Ba₃In₄Al₂ in #12 / r²SCAN / C_abs/V of a small sphere in water (400–700 nm): 15 μm²/μm³ / C_abs/V of a small sphere in water (700–1350 nm): 7.1 μm²/μm³
La₂Pd₄CuSb₃ in #115 / r²SCAN / C_abs/V of a small sphere in water (400–700 nm): 19 μm²/μm³ / C_abs/V of a small sphere in water (700–1350 nm): 8.0 μm²/μm³
zirconium monobromide (ZrBr) in #166 / r2SCAN+rVV10 / C_abs/V of a small sphere in water (400–700 nm): 9.5 μm²/μm³ / C_abs/V of a small sphere in water (700–1350 nm): 3.7 μm²/μm³
Sr₂Au₄InGe₃ in #115 / r²SCAN / C_abs/V of a small sphere in water (400–700 nm): 22 μm²/μm³ / C_abs/V of a small sphere in water (700–1350 nm): 6.3 μm²/μm³
Ti2S in Pnnm / r²SCAN / C_abs/V of a small sphere in water (400–700 nm): 14 μm²/μm³ / C_abs/V of a small sphere in water (700–1350 nm): 4.7 μm²/μm³
CuAu₁₂Al₆ in #148 / r²SCAN / C_abs/V of a small sphere in water (400–700 nm): 15 μm²/μm³ / C_abs/V of a small sphere in water (700–1350 nm): 2.9 μm²/μm³
Lu3Cu4Ge4 in Immm / r²SCAN / C_abs/V of a small sphere in water (400–700 nm): 11 μm²/μm³ / C_abs/V of a small sphere in water (700–1350 nm): 5.3 μm²/μm³
MgNbCo2 in Fm-3m / r²SCAN / C_abs/V of a small sphere in water (400–700 nm): 9.6 μm²/μm³ / C_abs/V of a small sphere in water (700–1350 nm): 3.4 μm²/μm³
Y2Cu5Ga3 in Ibam / r²SCAN / C_abs/V of a small sphere in water (400–700 nm): 32 μm²/μm³ / C_abs/V of a small sphere in water (700–1350 nm): 3.1 μm²/μm³
La₃AgGa₂ in #123 / r²SCAN / C_abs/V of a small sphere in water (400–700 nm): 19 μm²/μm³ / C_abs/V of a small sphere in water (700–1350 nm): 3.7 μm²/μm³
Mg₂Rh₂Zn in #127 / r²SCAN / C_abs/V of a small sphere in water (400–700 nm): 22 μm²/μm³ / C_abs/V of a small sphere in water (700–1350 nm): 3.9 μm²/μm³
MgPd₁₂Ga₃ in #123 / r²SCAN / C_abs/V of a small sphere in water (400–700 nm): 14 μm²/μm³ / C_abs/V of a small sphere in water (700–1350 nm): 5.1 μm²/μm³
CaMg5Au6 in P2/m / r²SCAN / C_abs/V of a small sphere in water (400–700 nm): 11 μm²/μm³ / C_abs/V of a small sphere in water (700–1350 nm): 1.9 μm²/μm³
Zr2Ni3Al5 in Cmc21 / r²SCAN / C_abs/V of a small sphere in water (400–700 nm): 15 μm²/μm³ / C_abs/V of a small sphere in water (700–1350 nm): 5.3 μm²/μm³
PdSb3 in Im-3 / r2SCAN+rVV10 / C_abs/V of a small sphere in water (400–700 nm): 14 μm²/μm³ / C_abs/V of a small sphere in water (700–1350 nm): 4.6 μm²/μm³
TaVS in P21/c / r²SCAN / C_abs/V of a small sphere in water (400–700 nm): 11 μm²/μm³ / C_abs/V of a small sphere in water (700–1350 nm): 4.2 μm²/μm³